interstitial C atom in the vicinity of the a-HfO2/a-InGaZn4O7 interface, 0.4 Å from interface 2 on the a-HfO2 side, q = +4: 3 O neighbours, q = +2: 2 O + 1 Zn neighbours by HSE06 hybrid DFT (remark: one site in one model; one charge is only metastable; not converged with the cell's size; its depth differs with its charge; this method missed its lab check; includes rebonding) → vertical trap level ET − EV(a-InGaZn4O7) for charge +3 → +4 1.13 eV, E_relax after vertical transition (+3 → +4) 3.06 eV, mass-weighted atomic displacement on charge capture or emission, ΔQ (+4/+3) 19.6 amu^½ Å
N_O point defect close to the interface of amorphous Al2O3 on amorphous InGaZn4O7, distance to interface 1 = 0.8 Å, in a-Al2O3, nearest neighbors 2 × Al, 1 × Zn by HSE06 hybrid DFT (remark: one site in one model; this method missed its lab check) → vertical trap level ET − EV(a-InGaZn4O7) for charge -1 → 0 0.92 eV, E_relax after vertical transition (-1 → 0) 1.30 eV, mass-weighted atomic displacement on charge capture or emission, ΔQ (0/-1) 3.0 amu^½ Å